DFT results

compound	system	functional	remark	result
1T-PtSe2-monolayer-supported Sn2 cluster	most stable structure located, not reacted with the substrate	r2SCAN+rVV10	this method missed its lab check	binding energy per atom against isolated adatoms (positive if bound) 0.53 eV; energy to detach one atom as an isolated adatom 1.06 eV; binding energy per atom against free atoms (positive if bound) 2.16 eV
a 3-atom Mg cluster on Mo(110)	lowest form found, unreacted with the surface	PBEsol	the same calculation in r2SCAN+rVV10 missed its lab check	binding energy per atom against isolated adatoms (positive if bound) 0.07 eV; energy to detach one atom as an isolated adatom 0.13 eV; energy per atom relative to the bulk metal -0.57 eV; binding energy per atom against free atoms (positive if bound) 2.29 eV
6-atom Zn cluster on clean Si(100), p(2×2) asymmetric-dimer reconstruction	most stable structure located, not reacted with the substrate	r2SCAN+rVV10	this method missed its lab check	binding energy per atom against isolated adatoms (positive if bound) 0.28 eV; energy to detach one atom as an isolated adatom 0.32 eV; energy per atom relative to the bulk metal -0.10 eV; binding energy per atom against free atoms (positive if bound) 1.79 eV; energy to split into adsorbed clusters of 4 and 2 atoms 0.59 eV; energy to split into adsorbed clusters of 3 and 3 atoms 0.94 eV
supported Re_2 cluster on bare WC(0001), W-terminated	most stable structure located, not reacted with the substrate	RPBE	the same calculation in r2SCAN+rVV10 missed its lab check	binding energy per atom against isolated adatoms (positive if bound) -0.07 eV; energy to detach one atom as an isolated adatom -0.14 eV; energy per atom relative to the bulk metal 1.50 eV; binding energy per atom against free atoms (positive if bound) 5.54 eV
Al_6 on clean InP(110)	most stable structure located, not reacted with the substrate	PBEsol	the same calculation in r2SCAN+rVV10 missed its lab check; may include a change of the surface itself; the intact adatom is only metastable; rests on an intact structure that is metastable against reacting with the surface; the flat form isn't level	binding energy per atom against isolated adatoms (positive if bound) 0.51 eV; energy to detach one atom as an isolated adatom 0.85 eV
adsorbed Ni2 cluster on otherwise adsorbate-free wurtzite ZnO(10-10)	most stable structure located, not reacted with the substrate	HSE06+D3(BJ)//r2SCAN+rVV10	the same calculation in r2SCAN+rVV10 missed its lab check; the intact adatom is only metastable	binding energy per atom against isolated adatoms (positive if bound) 0.54 eV; energy to detach one atom as an isolated adatom 1.07 eV
W_3 on clean GaN(10-10)	most stable structure located, not reacted with the substrate	rev-vdW-DF2	the same calculation in r2SCAN+rVV10 missed its lab check; the intact adatom is only metastable	binding energy per atom against isolated adatoms (positive if bound) 0.85 eV
a 6-atom Ag cluster on bare rutile TiO2(110)	lowest form found, unreacted with the surface	HSE06+D3(BJ)//r2SCAN+rVV10	the same calculation in r2SCAN+rVV10 missed its lab check; the program warned about an electronic state; depends on the slab's thickness	binding energy per atom against isolated adatoms (positive if bound) 1.18 eV; binding energy per atom against free atoms (positive if bound) 1.88 eV; energy to split into adsorbed clusters of 4 and 2 atoms 0.98 eV
supported Bi_2 cluster on θ-TaN(0001) terminated by a complete NH layer at the next N positions	most stable structure located, not reacted with the substrate	PBEsol	the same calculation in r2SCAN+rVV10 missed its lab check; the intact adatom is only metastable; an idealized termination	binding energy per atom against isolated adatoms (positive if bound) 0.90 eV; energy to detach one atom as an isolated adatom 1.81 eV
Mn_6 on clean GaAs(110)	most stable structure located, not reacted with the substrate	r2SCAN+rVV10	this method missed its lab check; a larger cell may hold a lower, longer shape; rests on an intact structure that is metastable against reacting with the surface; its magnetic state differs between methods; the flat form isn't level	binding energy per atom against isolated adatoms (positive if bound) 0.24 eV; energy to detach one atom as an isolated adatom 0.34 eV; binding energy per atom against free atoms (positive if bound) 2.57 eV; energy to split into adsorbed clusters of 3 and 3 atoms 0.38 eV
a 5-atom In cluster on monolayer MoTe2	lowest form found, unreacted with the surface	PBEsol	the same calculation in r2SCAN+rVV10 missed its lab check; the program warned about an electronic state	binding energy per atom against isolated adatoms (positive if bound) 0.58 eV; energy to detach one atom as an isolated adatom 0.62 eV; binding energy per atom against free atoms (positive if bound) 1.87 eV; energy to split into adsorbed clusters of 3 and 2 atoms 1.50 eV
a 3-atom Ti cluster on hydroxylated α-Al2O3(0001), with 15.3 bridging OH per nm²	lowest form found, including any reaction with the surface	PBEsol	the same calculation in r2SCAN+rVV10 missed its lab check; includes the adatoms' reaction with the surface's H; it reacts with the surface, and a lower structure may well be missing	binding energy per atom against isolated adatoms (positive if bound) -0.92 eV
Sb3/Ag(111)	most stable structure located, not reacted with the substrate	r2SCAN+rVV10	this method missed its lab check	binding energy per atom against isolated adatoms (positive if bound) 0.42 eV; energy to detach one atom as an isolated adatom 0.79 eV; binding energy per atom against free atoms (positive if bound) 3.11 eV
Ti_6 on clean RuAl(110)	most stable structure located, not reacted with the substrate	r2SCAN+rVV10	this method missed its lab check; the program warned about an electronic state; the slab's magnetism may be an artefact	binding energy per atom against isolated adatoms (positive if bound) -0.24 eV; energy to detach one atom as an isolated adatom -0.34 eV; energy per atom relative to the bulk metal -0.49 eV; binding energy per atom against free atoms (positive if bound) 5.36 eV; energy to split into adsorbed clusters of 4 and 2 atoms -0.22 eV; energy to split into adsorbed clusters of 3 and 3 atoms -0.23 eV
adsorbed Fe3 cluster on an α-cristobalite SiO2(101) slab with areal densities of 2.4 nm⁻² for OSi(CH3)3 and 2.4 nm⁻² for OH	most stable structure located, not reacted with the substrate	rev-vdW-DF2	the same calculation in r2SCAN+rVV10 missed its lab check; may include a change of the surface itself; an atom lies within the surface; rests on an intact structure that is metastable against reacting with the surface	binding energy per atom against isolated adatoms (positive if bound) 1.52 eV; energy to detach one atom as an isolated adatom 2.29 eV; energy per atom relative to the bulk metal 2.94 eV; binding energy per atom against free atoms (positive if bound) 2.09 eV
Zn4/Al(111)	most stable structure located, not reacted with the substrate	RPBE	the same calculation in r2SCAN+rVV10 missed its lab check	binding energy per atom against isolated adatoms (positive if bound) 0.19 eV; energy to detach one atom as an isolated adatom 0.29 eV; energy per atom relative to the bulk metal 0.13 eV; binding energy per atom against free atoms (positive if bound) 0.61 eV; energy to split into adsorbed clusters of 2 and 2 atoms 0.41 eV